Calculated properties

When Be2Co3Lu (P6/mmm, No. 191) is calculated with r2SCAN, from the optical spectrum, the plasma frequency of the conduction electrons is 4.83 eV.